Task: estimate the MACE-MPA-0 (machine-learned potential) result for a neutral Au vacancy (next to 8 Au, 4 Hf and 2 Zr) in HfZrAu2 (space group P4mm) (32-atom cell, from the pure elements).
Answer: formation energy 1.72 eV

Task: estimate the GGA-PBEsol result for ScSeS (space group C2/m, no. 12).
Answer: calculated E$_{gap}$ 0.00 eV